Simulation summary

When Rh₃Cu₂Ag₂ [Cmcm] is calculated with r2SCAN+D3(BJ)-ATM (remark: doubtful: it includes the strain energy of another functional's geometry), the formation energy is 0.17 eV atom⁻¹. We ran HSE06 hybrid DFT on Ti2Cu3 [P4/nmm] (+1.2% biaxial strain in the (001) plane) and found that its net magnetization is 0.09 μB per atom. We ran r2SCAN meta-GGA on Sr₂RuS₄ [I4/mmm] and found that its volumetric mass density is 4.207 g cm⁻³, its average nearest-neighbor distance is 2.538 Å, its a-axis length is 4.543 Å, its c lattice constant is 15.47 Å and its mean distance between the S site and its first-shell neighbors is 2.360 Å. When BaNi₃ [R-3m] is calculated with AM05 (remark: doubtful: it includes the strain energy of another functional's geometry), the formation energy is 0.09 eV atom⁻¹. We ran AM05 on V₆Ga₂C [P4/mmm] (remark: doubtful: it includes the strain energy of another functional's geometry) and found that its formation energy is -0.33 eV atom⁻¹. When Y₃Rh₂PtIn₃ [P-62m] is calculated with DFT-LDA (remark: doubtful), the density of electronic states g(E) within roughly 0.2 eV on either side of the Fermi level is 0.623 states/eV per atom. When In₄GaN₅ [I4/m] (uniaxially strained by -0.8% along [100]) is calculated with MACE-MPA-0 (machine-learned potential), the strain energy per atom is 0.521 meV per atom and the stress along the uniaxial loading direction (positive for tension) is -1.709 GPa. We ran DD-RSH-CAM on TiGeO₄ [I-4] (ε_biax = +1.5% in the (001) plane, all other strains zero) and found that its computed band gap E_g is 9.41 eV.